First-principles data

Within r2SCAN, an O atom (bonded to 3 In at 2.06 to 2.13 Å) in amorphous InGaZnO4 (cooled at 270 K/ps) (defect-free, quenched sample 2) (remark: such values missed their lab check; a learned potential made the glass) is found to have a quadrupole coupling C_Q of ¹⁷O of 3.54 MHz and a field-gradient asymmetry η of 0.47.